| Crystal | Space group | Case | Method | Result |
|---|---|---|---|---|
| orthorhombic Si2GeO6 | C222 | uniaxial strain ε = -1% along [100] | PBEsol+D3 | electron effective mass 1.63 electron masses |
| tetragonal Sr2CaHf3O9 | P4/mmm | - | r²SCAN | electron effective mass 0.50 electron masses |
| trigonal ordered AlSe0.125S0.875 | P3m1 | P = 0.5 GPa | PBE+D3(BJ) | volume 21.5 Å³ per atom |
| rhombohedral CdInAlO4 | R3m | - | GGA-PBE | volume 12.7 Å³ per atom |